DFT results

r²SCAN run on Zr2InSe4 (space group P2/m) finished: formation energy = -1.33 eV/atom
HSE06 run on Pd₃Fe₇ (space group C2/m) (remark: doubtful: it includes the strain energy of another functional's geometry) finished: formation energy = -0.14 eV/atom
r²SCAN run on Li₂AlH₅ (space group P4/mmm) finished: formation energy = -0.14 eV/atom
WC run on AgRu (space group P4/mmm) finished: formation energy = 0.65 eV/atom
HSE06 run on ordered TaCoSi₀.₅Ge₀.₅ (space group Pm) finished: formation energy = 0.08 eV/atom
r²SCAN run on YAu₄Hg₂ (space group I4/mmm) finished: formation energy = -0.33 eV/atom
PBEsol run on CuMn₃Ag₂ (space group Pm) finished: formation energy = 0.31 eV/atom
mBEEF run on Mo₂CrN (space group P6₃/mmc) (remark: doubtful: it includes the strain energy of another functional's geometry) finished: formation energy = 0.18 eV/atom